Formula  Space group  System  Method  Remark  Result
amorphous In-Zn-O with In:Zn = 2:1  -  O atom (bonded to 3 In and 1 Zn; 3.93 Å from the defect) at an O vacancy (charge +2; the missing O was bonded to 1 In and 3 Zn; nearest metals Zn at 2.0 Å, Zn at 2.0 Å, Zn at 2.3 Å, In at 2.7 Å and In at 3.3 Å)  r2SCAN  such values missed their lab check; a learned potential made the glass  quadrupole coupling C_Q of ¹⁷O -2.94 MHz; field-gradient asymmetry η 0.28
CH₃CH₂CH(ads) → CH₃CH₂C(ads) + H(ads) on Si-terminated IrSi(011) (axes b < a < c)  -  -  rev-vdW-DF2  this method missed its lab check  activation barrier from the adsorbed reactant 1.12 eV
non-crystalline In–Ga–Zn oxide with [In]:[Ga]:[Zn] = 1:2:1  -  Zn atom (bonded to 4 O at 1.92 to 2.04 Å), quenched, defect-free, sample ID 3  r2SCAN with semicore states  such values missed their lab check; a learned potential made the glass  quadrupole coupling C_Q of ⁶⁷Zn 15.9 MHz
α-alumina  No. 167  P-for-O substitution (P_O), most stable geometry for each charge state  r2SCAN  the supercell may bias an open shell's anisotropy; not checked against measurements  slope of the formation energy with tensile biaxial strain in the (001) plane (charge 0) -448 meV/%; slope of the formation energy with tensile strain under uniaxial stress along [100] (charge 0, minimum over orientations) -177 meV/%; slope of the formation energy with tensile strain under uniaxial stress along [100] (charge 0, maximum over orientations) -149 meV/%